Calculated properties

compound  symmetry  theory  remark  formation energy [eV per atom]
Ge₂HfSiO₈  Pmmm, No. 47  TPSS  doubtful: it includes the strain energy of another functional's geometry  -2.33
Rh₄AuIn₃ intermetallic  P4/mmm, No. 123  DFT-r2SCAN  -  -0.36
Bi₂Zr₃LuLa₄Sb₂  C2, No. 5  PET-OMat-S (machine-learned potential)  -  -0.70
La₄PTe₂Se  P2/m, No. 10  DFT-HSE06  -  -1.97